zincblende ZnSe, substitutional gold on the zinc site (Au_Zn), most stable geometry for each charge state by DFT-HSE06 (remark: not checked against measurements) => change in formation energy at a hydrostatic volume change of -1.5% (charge -1, Fermi level at the valence band top) 34 meV, change in formation energy at a hydrostatic volume change of +1.5% (charge -1, Fermi level at the valence band top) -33 meV, change in formation energy at -2% biaxial strain in the (001) plane in the most favourable orientation (charge -1, Fermi level at the valence band top) -28 meV, change in formation energy at +2% biaxial strain in the (001) plane in the most favourable orientation (charge -1, Fermi level at the valence band top) -139 meV, change in formation energy at -1% strain under uniaxial stress along [110] in the most favourable orientation (charge -1, Fermi level at the valence band top) -36 meV, change in formation energy at +1% strain under uniaxial stress along [110] in the most favourable orientation (charge -1, Fermi level at the valence band top) -36 meV
indium gallium oxide (amorphous, 1 In per 1 Ga), In atom (bonded to 6 O; to 7 O without the defect; 2.21 Å from the defect) at an O vacancy (charge 0; the missing O was bonded to 2 In and 2 Ga; nearest metals Ga at 1.3 Å, In at 1.9 Å, In at 2.2 Å, Ga at 2.6 Å and Ga at 3.6 Å) by DFT-r2SCAN (remark: such values missed their lab check, which had only other elements; a learned potential made the glass) => quadrupole coupling C_Q of ¹¹⁵In -66 MHz, field-gradient asymmetry η 0.60
antipolar orthorhombic (Pbca) Hf0.5Zr0.5O2 with S on 1.56% of the anion sites, stress-free, one quasi-random Hf16Zr16O63S cell by DFT-r2SCAN (remark: not checked against measurements) => energy relative to the polar Pca21 phase -15.1 meV per formula unit
SiHI₂* on CH₂CHCH₂-precovered Ni-terminated δ-Ni₂Si(100) (cell axes ordered b < a < c, 2.9 CH₂CHCH₂ per nm²), simulation cell of 1.05 nm² in the surface plane by r2SCAN+rVV10//rev-vdW-DF2 (remark: the same calculation in rev-vdW-DF2 missed its lab check on clean surfaces; the layer rearranges into a higher form than its reference, and a lower one may exist) => formation energy (against HI(g), SiH4(g) and H2(g)) -3.24 eV
hafnon (HfSiO₄), interstitial arsenic (Asᵢ) diffusion, path: the lowest for long-range travel, charge +3 by DFT-r2SCAN (remark: a rival form or path lies close; not checked against measurements) => migration volume (positive if pressure raises the barrier) -1.4 Å³, slope of the migration barrier with tensile biaxial strain in the (001) plane 96 meV/%, slope of the migration barrier with tensile strain under uniaxial stress along [100] (minimum over orientations) 26 meV/%, slope of the migration barrier with tensile strain under uniaxial stress along [100] (maximum over orientations) 65 meV/%
tetragonal Hf₀.₅Zr₀.₅O₂ (P42/nmc) doped with carbon on 3.12% of the anion sites, charge-balanced by oxygen vacancies on 3.12% of the O sites, zero stress, one Hf₁₆Zr₁₆C₂O₆₀ special quasirandom structure (SQS) by DFT-PBEsol (remark: not checked against measurements) => calculated band gap (counting any defect levels) 2.67 eV
sphalerite (ZnS), substitutional germanium on the zinc site (Ge_Zn), net spin moment: 1 μB for charge +1, 0 μB for charge 0 by DFT-HSE06 (remark: such values missed their lab check) => relaxation energy (charge +1, from the geometry of charge 0) 0.60 eV, Huang Rhys factor (charge +1, from the geometry of charge 0) 18, effective phonon energy (charge +1, along the +1/0 configuration coordinate) 31 meV, relaxation energy (charge 0, from the geometry of charge +1) 0.66 eV, Huang Rhys factor (charge 0, from the geometry of charge +1) 21, effective phonon energy (charge 0, along the +1/0 configuration coordinate) 30 meV
initially clean TiN(100) with 11.2/nm² of its N exchanged for O, recoil ejection of TiO from the surface, kick along the outward normal to the group TiO as a whole with ligands that it shared with its neighbours, which has 4 Ti-O and 3 O-Ti bonds to the surface and whose Ti lies 0.88 Å below the highest atom, 0.71 nm² cell at 0 K, one trajectory after a recoil of 7.328 eV, the departing fragment being the kicked atoms with any ligands that hung on them, less any that have broken away by r2SCAN molecular dynamics => kinetic energy of the departing fragment along the normal (at 175.71 fs) 0.27 eV, kinetic energy of the departing fragment along the normal (at 178.51 fs) 0.26 eV
reaction IrCp(CO)2* + O* → Ir(CO)2* + cyclo[CH(O)CHCHCHCH]* on Ir(211) precovered with 7.7 O per nm², simulation cell of 1.82 nm² in the surface plane by r2SCAN+rVV10//rev-vdW-DF2 (remark: the same calculation in rev-vdW-DF2 missed its lab check on clean surfaces' barriers; a lower path, on which other bonds change too, may exist; only an estimate, as no saddle converged; the clean surface's cell may differ in width; the clean surface's value is doubtful) => energy of the transition state less that on the clean surface, both relative to the gas 3.90 eV
amorphous InGaZnO_x (In/Ga/Zn molar ratio 1/1/2), O atom (bonded to 1 Ga and 2 Zn; to 1 Ga and 3 Zn without the defect; 1.65 Å from the defect) at interstitial H (charge +1; as a hydroxyl; nearest metals Zn at 2.4 Å, Zn at 2.6 Å, Zn at 2.8 Å, Ga at 2.9 Å and In at 3.0 Å) by HSE06 on r2SCAN geometries (remark: such values missed their lab check; a learned potential made the glass; includes a lasting rearrangement of the glass; the sign means little, as η is near 1) => quadrupole coupling C_Q of ¹⁷O -3.02 MHz
orthorhombic TiSi₂ (Fddd, orthorhombic), suspended (010)-oriented film, 0.62 nm in thickness,, a the shortest and c the longest lattice parameter, 9-atomic-layer film, Si-terminated top and bottom by a cut 0.72 Å above the next Ti layer, N coverage of 4.9 atoms/nm² as an ordered layer on the top face, temperature 300 K, transport direction [100], partitioned by atomic-sphere projection by DFT-r2SCAN (remark: partly reconstructed from the ideal cut) => share of the ballistic conductance (layer 6 from the top, Si) 3.6 %, share of the ballistic conductance (layer 7 from the top, Si) 3.6 %, share of the ballistic conductance (layer 8 from the top, Ti) 37.7 %, share of the ballistic conductance (layer 9 from the top, Si) 5.9 %
4H-SiC, aluminum-boron pair (Al_Si–B_C), most stable geometry for each charge state by DFT-r2SCAN (remark: not checked against measurements) => lowest principal value of the elastic dipole (positive if it expands the crystal) (charge +4, Fermi level at the valence band top) -10.0 eV, middle principal value of the elastic dipole (positive if it expands the crystal) (charge +4, Fermi level at the valence band top) 7.2 eV, highest principal value of the elastic dipole (positive if it expands the crystal) (charge +4, Fermi level at the valence band top) 7.2 eV
amorphous InGaZnO_x (In/Ga/Zn molar ratio 1/2/1), O atom (bonded to 2 In and 1 Ga; 2.86 Å from the defect) at an O vacancy with two H 2.2 and 4.7 Å away (charge +2; as one H on metal and a hydroxyl; the missing O was bonded to 2 In, 1 Ga and 1 Zn; the metals nearest to the vacant site are Zn at 2.0 Å, Ga at 2.1 Å, In at 2.5 Å, In at 2.9 Å and Ga at 3.2 Å) by HSE06 on r2SCAN geometries (remark: such values missed their lab check; a learned potential made the glass) => quadrupole coupling C_Q of ¹⁷O 4.98 MHz
an O vacancy in amorphous In-Zn oxide (In:Zn = 1:1), 162-atom sample no. 5 by DD-PBE0 + transition-state theory with r2SCAN prefactors (remark: a learned potential made the glass; not checked against measurements; corrected for the glass's own relaxation) => log10 of the diffusivity's Arrhenius prefactor in cm²/s (charge +2, 100 to 400 °C) -2.4
Cu at the Mo/TaN coincidence phase boundary, (110) plane of Mo against the N-terminated (0001) plane of WC-type TaN, substituting at the Mo site of greatest compression, areal density one solute per 1.05 nm², 15:14 cell matching, rotation angle 0.4°, TaN in-plane strains of 1.4% and -0.7% by DFT-r2SCAN (remark: not checked against measurements; an idealized interface, with no sites tried inside the TaN) => segregation energy from a substitutional site in bulk Mo (negative if bound) 0.43 eV
bare (001) surface of monoclinic HfO₂, surface Hf atom (bonded to 6 O, and to Cl of the adsorbate; 1.2 Å below the adsorbate-free surface's top heavy atom) beside intact adsorbed TaCl5, adsorbate coverage of 0.95 per nm² by HSE06 ΔSCF on r2SCAN+rVV10 geometries (remark: its lab check passed, but had no case like this; the surface is metastable, as it has a lower form; its calibration, in a metal, may not carry over; at best metastable, as a reacted form is lower; less sure for a transition metal in a compound) => core-level Hf 4f7/2 binding energy (from the vacuum level of the adsorbate-free surface, calibrated to one measured line) 22.43 eV